YCu2Al3 in P6/mmm was studied in PBEsol, where its electronic DOS in a window of about ±0.4 eV centered on the Fermi energy equals 0.278 states/eV per atom. Within r²SCAN, a Zn_Pd center in ZrRhPdAu in #47 (1 of 8 replaced) is found to have a cell length a of 3.870 Å, a lattice parameter b of 3.987 Å, a unit-cell parameter c of 4.232 Å, a mean dopant-site bond length (CN = 12) of 2.848 Å and a relative change in volume per atom of 0.291 %. VW₄Si₃ in #140 was studied in r²SCAN, where its computed VBM–CBM gap equals 0.00 eV. Ti₃Ir₂CuGaAl₂ in #38 was studied in PET-MAD-S 1.6 (machine-learned potential), where its ΔH_f equals -0.76 eV/atom.